Calculated properties

r²SCAN run on intermetallic VRu₂Ir [P1] finished: V–Ru nearest-neighbor distance = 2.58 Å, V–Ir nearest-neighbor distance = 2.60 Å